Simulation summary

r²SCAN gives crystalline HfTiN2 in contact with HfSiO4, interfacial oxygen 2 nm⁻² (remark: a learned potential made the glass; this method failed its lab check) an effective work function of 4.253 eV.
r²SCAN predicts that Al3Y in contact with SiO2 (remark: a learned potential made the glass) has an effective work function of 3.686 eV, a work function of the parted electrode of 3.305 eV and a unrelaxed work of separation of 1.309 J/m².
r²SCAN gives crystalline HfNbN2 in contact with ZrO2, interfacial oxygen 2 nm⁻² (remark: a learned potential made the glass; this method failed its lab check) an effective work function of 3.870 eV.
r²SCAN gives crystalline Ru3Al in contact with HfO2, interfacial oxygen 4.5 nm⁻² (remark: a learned potential made the glass; this method failed its lab check) an effective work function of 4.645 eV.
r²SCAN gives MgTa in contact with HfSiO4 (remark: a learned potential made the glass; this method failed a lab check: effective work function on HfO₂) an effective work function of 3.752 eV.
r²SCAN predicts that TaTi in contact with Al2O3 (remark: a learned potential made the glass; this method failed a lab check: effective work function on HfO₂) has an effective work function of 3.742 eV.
r²SCAN gives CoMo in contact with HfO2 (remark: a learned potential made the glass; this method failed a lab check: effective work function on HfO₂) an effective work function of 4.039 eV.
r²SCAN gives largely disordered Ir3Tl in contact with ZrO2, interfacial oxygen 7 nm⁻² (remark: a learned potential made the glass; this method failed its lab check) an effective work function of 5.236 eV.
r²SCAN predicts that Re3Ru on amorphous SiO2 (remark: a learned potential made the glass) has an effective work function of 4.268 eV, a work function of the parted electrode of 4.446 eV and a unrelaxed work of separation of 1.010 J/m².
r²SCAN gives SnY in contact with ZrO2 (remark: a learned potential made the glass; this method failed a lab check: effective work function on HfO₂) an effective work function of 3.602 eV.
r²SCAN gives Co3Tc in contact with ZrO2 (remark: a learned potential made the glass; this method failed a lab check: effective work function on HfO₂) an effective work function of 4.406 eV.
r²SCAN predicts that Ni on amorphous ZrO2 (remark: a learned potential made the glass; this method failed a lab check: effective work function on HfO₂) has an effective work function of 4.300 eV.